Computed values

Calculations on an In atom (bonded to 6 O; 3.93 Å from the defect) at an O vacancy holding one H (charge +1; as H on metal; the missing O was bonded to 3 In; nearest metals In at 1.9 Å, In at 2.2 Å, In at 2.3 Å, Ga at 2.9 Å and Ga at 3.5 Å) in amorphous InGaZnO4 (cooled at 3 K/ps) with DFT (r2SCAN) (remark: not checked against measurements; a learned potential made the glass; without the cell's charged background, about 0.2 eV higher per unit of positive charge; with the core hole its sign may differ) yield an initial-state In 1s binding-energy shift (relative to its element's mean in the defect-free film) of 0.00 eV and an initial-state In 1s binding-energy shift (relative to the same atom without the defect) of -0.03 eV.